DFT results

Compound; System; Theory; Remark; Result
amorphous Al2O3 with 7.2 F per nm²; reaction Al(CH3)2* + F* + CH4(g) → Al(CH3)3* + HF(g) at a top Al atom (originally bonded to 2 O and 2 F), 1.11 nm² cell; RPBE//r²SCAN+rVV10; "not checked against measurements; a state may be metastable; one patch of a glass that a learned potential made; the surface is metastable, as it has a lower form"; reaction energy of the ligand uptake step 3.35 eV
the reaction Rh(MeCp)* → Rh* + (MeCp)* on Rh(111); -; RPBE//rev-vdW-DF2; this method puts whole depositions too far uphill; energy change of the surface reaction, each species adsorbed on its own 0.83 eV
aqueous SiH2(NH2)-NHSiH3 + HF2⁻ reaction (Si–N cleavage, cluster model of hydrogen-rich nitride or polysilazane); 3 additional explicit H₂O, etchant at 1 mol L⁻¹, associative reaction path; ωB97M-V/C-PCM//B3LYP-D4; this method missed its lab check; "free energy of the pre-reaction complex with respect to the isolated reactants at 25 °C 39.7 kJ/mol; ΔG‡(TS1) vs. separated reactants (Si–F formation, 25 °C) 51.1 kJ/mol; G(first intermediate, adduct) − G(separated reactants) at 25 °C -25.7 kJ/mol; Gibbs energy at 25 °C of the second transition state, where the silicon–fluorine bond forms, referenced to infinitely separated reactants 14.5 kJ/mol; Gibbs energy ΔG of the 2nd intermediate (addition complex) relative to the infinitely separated reactants at 25 °C -7.8 kJ/mol; Gibbs free energy of TS3 (H transfer) relative to the separated reactants at 25 °C 11.8 kJ/mol"
free pair of neutral gold atoms; putative electronic ground state; scalar-relativistic r²SCAN; -; "energy gap between the two lowest electronic configurations found at 0.45 Å 0.84 eV; energy gap between the two lowest electronic configurations found at 0.5 Å 0.37 eV; energy gap between the two lowest electronic configurations found at 1.1 Å 0.38 eV; energy gap between the two lowest electronic configurations found at 1.2 Å 0.76 eV; energy gap between the two lowest electronic configurations found at 1.3 Å 0.26 eV"